{"compound": "bare β-Si3N4(0001)", "system": "surface Si atom (bonded to 3 N, and to Cl of the adsorbate; 0.3 Å below the adsorbate-free surface's top heavy atom; one of 3 alike) beside the adsorbed product of the step HfCl4 → HfCl3* + Cl*, coverage 0.67 per nm²", "method": "r²SCAN ΔSCF on r²SCAN+rVV10 geometries", "remark": "its lab check passed, but had no case like this; the surface is metastable, as it has a lower form; the product may have lower forms", "Si 2p3/2 core-level binding energy (CLBE, from the surface's pre-adsorption vacuum level, aligned to one measured peak) [eV]": 108.08, "Si 2p3/2 CLS relative to the substrate component [eV]": 1.27, "Si 2p3/2 CLS in the initial-state approximation, relative to the substrate peak [eV]": 1.35, "final-state component of the Si 2p3/2 CLS (referenced to the substrate line) [eV]": -0.08}
{"compound": "CoSi2(111) (bare, Si-Co-Si termination)", "system": "surface Si atom (bonded to 3 Co and 2 Si, and to C of the adsorbate; 0.1 Å above the adsorbate-free surface's top heavy atom; one of 2 alike) beside intact adsorbed CpH, coverage 0.91 per nm²", "method": "PBEsol ΔSCF on r²SCAN+rVV10 geometries", "remark": "its lab check passed, but had no case like this", "silicon 2p3/2 electron binding energy below the Fermi level after calibration against a single experimental peak [eV]": 99.32, "Si 2p3/2 CLS relative to the substrate component [eV]": -0.25}
{"compound": "clean NiSi(010) (Pnma setting, b the shortest axis)", "system": "surface Si atom (bonded to 4 Ni and Si, and to F of the adsorbate; 0.1 Å above the adsorbate-free surface's top heavy atom; one of 2 alike) beside reacted XeF2 (split into Xe (on Ni) and 2 × F (on Si)), coverage 0.89 per nm²", "method": "r²SCAN ΔSCF on r²SCAN+rVV10 geometries", "remark": "its lab check passed, but had no case like this; the thin slab distorts; the surface is metastable, as it has a lower form; other products may be lower", "silicon 2p3/2 electron binding energy below the Fermi level after calibration against a single experimental peak [eV]": 100.07, "Si 2p3/2 CLS relative to the substrate component [eV]": 0.50, "Si 2p3/2 CLS in the initial-state approximation, relative to the substrate peak [eV]": 0.22, "final-state component of the Si 2p3/2 CLS (referenced to the substrate line) [eV]": 0.28}
{"compound": "Cl/Si(100)-(2×1) (1 ML, one Cl per dimer atom)", "system": "surface Si atom (bonded to 4 Si; 3.2 Å below the surface's top heavy atom; one of 8 alike)", "method": "r²SCAN ΔSCF on r²SCAN+rVV10 geometries", "Si 2p3/2 CEBE (vs. vacuum, calibrated to one measured line) [eV]": 104.85, "Si 2p3/2 CLS relative to the substrate component [eV]": -0.08, "Si 2p3/2 CLS in the initial-state approximation, relative to the substrate peak [eV]": -0.13, "final-state component of the Si 2p3/2 CLS (referenced to the substrate line) [eV]": 0.05}
{"compound": "SiO2 (amorphous, dried, strained and exposed Si, free OH: 1.4/nm²)", "system": "surface Si atom (bonded to 5 O; 2.0 Å below the adsorbate-free surface's top heavy atom) beside intact adsorbed BF3, coverage 0.69 per nm²", "method": "HSE06 ΔSCF on r²SCAN+rVV10 geometries", "remark": "its lab check passed, but had no case like this; one small patch, and a learned potential made the glass; the surface is metastable, as it has a lower form; at best metastable, as a reacted form is lower", "Si 2p3/2 core-level binding energy (CLBE, from the surface's pre-adsorption vacuum level, aligned to one measured peak) [eV]": 109.89, "Si 2p3/2 CLS relative to the substrate component [eV]": 1.04}
{"compound": "(2×2)-O/Ru(0001) (0.25 ML, hcp hollow)", "system": "Si atom (bonded to 2 Cl, and to O and Ru of the surface) of intact adsorbed SiCl2, coverage 0.99 per nm²", "method": "PBEsol ΔSCF on r²SCAN+rVV10 geometries", "remark": "its lab check passed, but had no case like this; a bond of the surface opens", "silicon 2p3/2 electron binding energy below the Fermi level after calibration against a single experimental peak [eV]": 100.81}
{"compound": "clean NiAl(110)", "system": "Si atom (bonded to 4 O, and to Ni of the surface) of intact adsorbed Si(OEt)4, coverage 1.08 per nm²", "method": "PBEsol ΔSCF on r²SCAN+rVV10 geometries", "remark": "its lab check passed, but had no case like this; partly dissociated, with a bond stretched by over 18%", "silicon 2p3/2 electron binding energy below the Fermi level after calibration against a single experimental peak [eV]": 101.64}
{"compound": "clean RuAl(110)", "system": "Si atom (in ISi; bonded to I, and to 2 Ru of the surface) of reacted SiI4 (split into ISi (on Ru) and 3 × I (on Ru)), coverage 1.00 per nm²", "method": "r²SCAN ΔSCF on r²SCAN+rVV10 geometries", "remark": "its lab check passed, but had no case like this; other products may be lower", "silicon 2p3/2 electron binding energy below the Fermi level after calibration against a single experimental peak [eV]": 99.56}
{"compound": "clean (0001)-oriented α-Al2O3 surface", "system": "Si atom (in Cl2HSi; bonded to H and 2 Cl, and to O of the surface) of reacted SiHCl3 (split into Cl2HSi (on Al and O) and Cl (on Al)), coverage 0.73 per nm²", "method": "r²SCAN ΔSCF on r²SCAN+rVV10 geometries", "remark": "its lab check passed, but had no case like this; other products may be lower", "Si 2p3/2 core-level binding energy (CLBE, from the surface's pre-adsorption vacuum level, aligned to one measured peak) [eV]": 108.48}
{"compound": "bare Si0.5Ge0.5(100), with buckled dimers (p(2×2))", "system": "surface Si atom (bonded to 2 Si and Ge, and to I of the adsorbate; 0.6 Å below the adsorbate-free surface's top heavy atom) beside reacted SiH2I2 (split into H2ISi (on Ge and Si) and I (on Si)), coverage 0.82 per nm²", "method": "r²SCAN ΔSCF on r²SCAN+rVV10 geometries", "remark": "its lab check passed, but had no case like this; one random arrangement of the alloy; other products may be lower", "Si 2p3/2 core-level binding energy (CLBE, from the surface's pre-adsorption vacuum level, aligned to one measured peak) [eV]": 104.86, "Si 2p3/2 CLS relative to the substrate component [eV]": 0.65, "Si 2p3/2 CLS in the initial-state approximation, relative to the substrate peak [eV]": 0.53, "final-state component of the Si 2p3/2 CLS (referenced to the substrate line) [eV]": 0.12}
{"compound": "pristine Ir(111)", "system": "Si atom (bonded to H and 3 N) of intact adsorbed SiH(NMe2)3, coverage 0.98 per nm²", "method": "r²SCAN ΔSCF on r²SCAN+rVV10 geometries", "remark": "its lab check passed, but had no case like this; at best metastable, as a reacted form is lower", "silicon 2p3/2 electron binding energy below the Fermi level after calibration against a single experimental peak [eV]": 101.15}
{"compound": "bare C54-TiSi2(001)", "system": "surface Si atom (bonded to Si and 3 Ti, and to 2 Si of the adsorbate; 0.1 Å above the adsorbate-free surface's top heavy atom) beside reacted Si2H6 (split into 2 × SiH3 (on Si and Ti)), coverage 0.64 per nm²", "method": "r²SCAN ΔSCF on r²SCAN+rVV10 geometries", "remark": "its lab check passed, but had no case like this; the thin slab distorts; the surface is metastable, as it has a lower form; other products may be lower", "silicon 2p3/2 electron binding energy below the Fermi level after calibration against a single experimental peak [eV]": 99.51, "Si 2p3/2 CLS relative to the substrate component [eV]": 0.54, "Si 2p3/2 CLS in the initial-state approximation, relative to the substrate peak [eV]": 0.46, "final-state component of the Si 2p3/2 CLS (referenced to the substrate line) [eV]": 0.08}
{"compound": "gaseous chlorosilane (SiH3Cl)", "system": "Si atom (bonded to 3 H and Cl), isolated molecule", "method": "RPBE ΔSCF on r²SCAN+rVV10 geometries", "Si 2p3/2 CEBE (vs. vacuum, calibrated to one measured line) [eV]": 107.97, "ΔBE(Si 2p3/2) vs. gas-phase SiH4 (reference Si bonded to 4 H) [eV]": 0.87}
{"compound": "am-HfO2 with a surface OH concentration of 6.7 per nm²", "system": "Si atom (bonded to 3 H and N) of intact adsorbed SiH3(NiPr2), coverage 0.84 per nm²", "method": "r²SCAN ΔSCF on r²SCAN+rVV10 geometries", "remark": "its lab check passed, but had no case like this; one small patch, and a learned potential made the glass", "Si 2p3/2 core-level binding energy (CLBE, from the surface's pre-adsorption vacuum level, aligned to one measured peak) [eV]": 105.65}
{"compound": "AlN(0001) with 75% NH2 and 25% NH3 on the top-layer Al sites", "system": "Si atom (in Cl5Si2; bonded to 3 Cl and Si) of reacted Si2Cl6 (split into Cl5H2NSi2 (with NH2 from the slab, with no bond to the surface) and Cl (on Al)), coverage 1.00 per nm²", "method": "r²SCAN ΔSCF on r²SCAN+rVV10 geometries", "remark": "its lab check passed, but had no case like this; the slab has an unscreened polarization field; the slab's own field lowers the top's lines by roughly 0.55 eV against the substrate's; other products may be lower", "Si 2p3/2 core-level binding energy (CLBE, from the surface's pre-adsorption vacuum level, aligned to one measured peak) [eV]": 107.33}